## amorphous InGaZnO4 (cooled at 270 K/ps), Ga atom (bonded to 4 O; to 5 O without the defect; 3.27 Å from the defect) at an O vacancy holding one H (charge -1; as H on metal; the missing O was bonded to 2 In and 2 Zn; nearest metals Zn at 1.8 Å, In at 2.1 Å, Zn at 2.1 Å, In at 2.4 Å and Ga at 3.3 Å)
r2SCAN results
remark: not checked against measurements; a learned potential made the glass; it may ionize in a larger cell; metals trap two of the electrons, and in HSE06 such forms are almost never as stable as charge +1; without the cell's charged background, about 0.2 eV higher per unit of positive charge; with the core hole its sign may differ
initial-state Ga 1s binding-energy shift (relative to its element's mean in the defect-free film): -0.30 eV
initial-state Ga 1s binding-energy shift (relative to the same atom without the defect): -0.03 eV